Simulation summary

At the r2SCAN+rVV10 level, Rh_4 supported on single-layer h-BN (energetically preferred 3D or upright adsorption geometry) shows a shortest Rh-Rh distance within the cluster of 2.42 Å, a shortest distance to a surface N atom of 2.20 Å, a net Bader charge on the cluster of 0.15 e, a net Hirshfeld spin moment on the cluster of 2.0 μB and an adhesion energy against the free cluster frozen in this shape (positive if bound) of 1.98 eV.

According to r2SCAN+rVV10, a supported Rh_4 cluster on a single layer of MoSe2 (energetically preferred 3D or upright adsorption geometry) has a shortest Rh-Rh distance within the cluster of 2.54 Å, a shortest distance to a surface Se atom of 2.31 Å, a net Bader charge on the cluster of 0.11 e, a net Hirshfeld spin moment on the cluster of 3.4 μB and an adhesion energy against the free cluster frozen in this shape (positive if bound) of 5.11 eV.